Computed values

compound & space group & case & functional & remark & result \\
\hline
ZnSn$_2$O$_3$ & C2/m & - & HSE06@PBE & - & computed band gap 1.97 eV \\
zinc blende silicon carbide (110) surface & - & 10.8 Å layer with hydrogen surface passivation & PET-MAD-S 1.6 (machine-learned potential) & - & surface energy referenced to the bulk and molecular H$_2$ 0.071 J/m² \\
matlockite-type bismuth oxide bromide & - & free-standing 2D crystal, 3-layer & rVV10 & - & cleaving energy 0.38 J/m² \\
RhCo & - & (001) film, about 8 Å thick ({10-11} on the underlying hexagonal axes), with Ru for the outermost Co & DFT-LDA & - & work function 5.27 eV \\
ε-dititanium nitride & P4$_2$/mnm & neutral N-site vacancy, 24-atom host supercell & r²SCAN & - & average outward displacement of the defect's nearest neighbors 0.028 Å; largest displacement magnitude among host-lattice atoms 0.065 Å \\
AlGaCo$_2$ (110) surface & P4/mmm & film thickness 4.0 Å & GGA-PBEsol & - & DOS near E$_F$ (about ±0.2 eV) 1.538 states/eV per atom \\
ZrAsBr & P3m1 & sheet, 3 layers & HSEsol & doubtful & electron affinity χ 3.41 eV \\
Cd2SnO4 & Pbam & (010) surface, 15.2 Å film & PBE+D3 & doubtful: it includes the strain energy of another functional's geometry & surface energy per unit area 1.12 J/m² \\
B11 TiAg & P4/nmm & (110) surface, 6.1 Å film & MACE-MPA-0 (machine-learned potential) & - & surface energy per unit area 1.34 J/m² \\
lutetium niobate & I4$_1$/amd & - & GGA-PBE & - & formation energy from the elements -3.04 eV atom⁻¹ \\
AuCuCd2Pb2 & F222 & (110) surface, 4.8 Å film & revPBE+D3(BJ) & doubtful: it includes the strain energy of another functional's geometry & surface energy per unit area 1.07 J/m² \\
hafnium monocarbide & - & film with its surfaces parallel to the (001) planes, ~12 Å thick, outermost Hf replaced by V & GGA-PBE & - & work function 4.50 eV \\
Sc$_2$YN$_3$ & - & film with its surfaces parallel to the (110) planes, thickness ≈ 9 Å, indexed as {100} in the underlying cubic cell, In substituted for the outermost Y & r2SCAN0 & - & E$_{vac}$ − E$_{VBM}$ 5.12 eV \\
ZnMgO$_2$ (11-20) surface & R-3m & film thickness 4.5 Å & GGA-PBEsol & - & surface energy per unit area 2.01 J/m² \\
lanthanum yttrium oxide & P2$_1$/m & - & PBE0@PBE & - & computed min. direct gap 6.705 eV \\
SnSi3 & Fmm2 & - & SCAN & - & computed min. direct gap 0.535 eV \\